RPBE//rev-vdW-DF2 run on adsorbed atomic Br on Al-terminated Al3Ti(110) precovered with Al(CH3) at 5.7 × 10¹⁴ cm⁻², supercell area of 1.4 nm² (remark: the same calculation in rev-vdW-DF2 missed its lab check on clean surfaces; an adsorbed state may be short-lived; the layer has a lower arrangement that the search missed; the search may have missed a lower arrangement of the layer) finished: adsorbate binding energy (negative = attractive) = -2.67 eV, ΔE_ads relative to the clean surface (positive = weaker adsorption) = 0.16 eV